Calculated properties

Calculations on initially bare amorphous InGaZnO4, after replacing 7.7 O per nm² by 2 Cl each (1.16 nm² cell) with r2SCAN+rVV10 (remark: a rebuilt layer, which a real surface needn't reach; one patch of a glass that a learned potential made) yield a mean Bader charge of lifted surface In bonded to 4 Cl from the added atoms, before modification of 1.84 e and a mean Bader charge on the modified surface, lifted In bonded to 4 added Cl of 1.66 e.